Computed values

According to r²SCAN, Mg4AuSn3 (P4/mmm) has a Vzz at the Au nucleus of 7.67 ×10²¹ V/m², a η of the EFG at Au of 0.00, an abs(CQ) for Au of 101 MHz and a highest nuclear quadrupole resonance frequency of gold of 50.7 MHz.
At the r²SCAN level, Fe4Rh5Pt (P4/mmm) shows a Vzz at the Pt nucleus of -3.25 ×10²¹ V/m² and a η of the EFG at Pt of 0.00.
According to r²SCAN, RaIrF6 (R-3) has a Vzz at the Ir nucleus of -42.8 ×10²¹ V/m², a η of the EFG at Ir of 0.12, an abs(CQ) for Ir of 844 MHz and a highest nuclear quadrupole resonance frequency of iridium of 423 MHz.
At the r²SCAN level, Ca2La3Pt2 (C2/m) shows a Vzz at the Pt nucleus of -15.1 ×10²¹ V/m² and a η of the EFG at Pt of 0.02.
At the r2SCAN+rVV10 level, BiInS2 (R-3m) shows a Vzz at the Bi nucleus of 0.64 ×10²¹ V/m², an abs(CQ) for Bi of 6.57 MHz and a highest nuclear quadrupole resonance frequency of bismuth of 1.10 MHz.
According to r²SCAN, La5Au2Sn (I4/mcm) has a Vzz at the Au nucleus of 8.52 ×10²¹ V/m², a η of the EFG at Au of 0.64, an abs(CQ) for Au of 113 MHz and a highest nuclear quadrupole resonance frequency of gold of 60.1 MHz.
According to r²SCAN, Mg2Au2Zn (Immm) has a Vzz at the Au nucleus of 23.6 ×10²¹ V/m² and a η of the EFG at Au of 0.76.
At the r²SCAN level, Cu2AuSi (Pmm2) shows a Vzz at the Au nucleus of -5.83 ×10²¹ V/m², a η of the EFG at Au of 0.53, an abs(CQ) for Au of 77.2 MHz and a highest nuclear quadrupole resonance frequency of gold of 40.3 MHz.